DFT results

B3LYP-D4/C-PCM with no outer waters run on ZnCl3(H2O)⁻ (aq), tetrahedral shape, 2S + 1 = 1 finished: bond length from Zn to Cl = 2.280 Å, bond length from Zn to water = 2.131 Å
B3LYP-D4/C-PCM with no outer waters run on [ZnCl(OH)(H2O)2](aq), distorted tetrahedral, singlet finished: bond length from Zn to Cl = 2.245 Å, bond length from Zn to hydroxide = 1.897 Å, shortest bond length from Zn to water = 2.096 Å, longest bond length from Zn to water = 2.106 Å